At the PBEsol on r²SCAN geometries level, La on Hf's site (2.4 Å into the orthorhombic Hf0.5Zr0.5O2 from the electrode's outer plane that the polarization points towards; nearest its centre are La at 0.0 Å, O at 2.4 Å and O at 2.4 Å) in a stack of orthorhombic Hf0.5Zr0.5O2 film between (001)-oriented tungsten electrodes (remark: atoms' shifts narrowly missed their lab check; one small model of the interface) shows a W 4f ΔBE due to the defect (initial state, single atom, r = 3.4 Å from the defect centre) of -0.17 eV, an average initial-state Zr 3d BE shift due to the defect for 2 atoms 3.6 Å from its center of -0.07 eV, a W 4f ΔBE due to the defect (initial state, single atom, r = 3.6 Å from the defect centre) of 0.05 eV, a Hf 4f ΔBE due to the defect (initial state, single atom, r = 3.7 Å from the defect centre) of -0.09 eV, a Zr 3d ΔBE due to the defect (initial state, single atom, r = 3.7 Å from the defect centre) of -0.18 eV and an O 1s ΔBE due to the defect (initial state, single atom, r = 3.7 Å from the defect centre) of 0.14 eV.